When the etch step (*O)2SiF(OH) + HF(g) + NH3(g) → (*O)2SiF2 + H2O(g) + NH3(g) (HF replacing OH, with NH3 as the proton's relay) on SiO2(0001) (α-quartz, 9.7 geminal SiOH/nm²) (simulation cell of 1.44 nm²) is calculated with rev-vdW-DF2//r²SCAN+rVV10 (remark: r2SCAN+rVV10 missed its lab check on barriers; a higher saddle may lie on the way; a proton is already shared or passed in the adsorbed state; the saddle covers only a later part of the step; the saddle may be that of another motion), the activation barrier (from the adsorbed state) is 0.83 eV. When wurtzite Al0.67Sc0.33N(0001) sandwiched between short-circuited Ru(0001) electrodes (8 cation planes thick, ordered alloy with zigzag chains of the rarer cation, hcp Ru strained to fit the film, abrupt single-domain model, with 1/3 N removed for each outermost cation at its top interface, polarized away from the top interface) is calculated with PBEsol on r²SCAN+rVV10 geometries (remark: not checked against measurements), the shift of the top interface's electron barrier from the stoichiometric interface's is -0.11 eV. We ran RPBE//r²SCAN+rVV10 on the etch step *TiCl + HCl(g) → *TiCl-Cl + H (on 1 O) (HCl splitting its H-Cl bond; once the site has reacted with 1 HCl) on clean anatase TiO2 (001) slab (surface area of 1.28 nm² per cell) (remark: not checked against measurements; other bonds change too; the product isn't quite the equation's; the surface is metastable, as it has a lower form) and found that its reaction energy (from the separated reactants to the product) is -0.07 eV. We ran r2SCAN on the (21-31) twin boundary in hcp Ru with Pd solute (Γ = 1/0.93 atoms/nm²) (remark: only its sign was checked against measurements; the host has moments that may be an artifact) and found that its Rice-Wang change in the work of separation per solute atom (negative if embrittling) (solute at its most stable site on either fracture surface) is -0.91 eV and its change in the work of separation per area (solute at its most stable site on either fracture surface) is -0.16 J/m².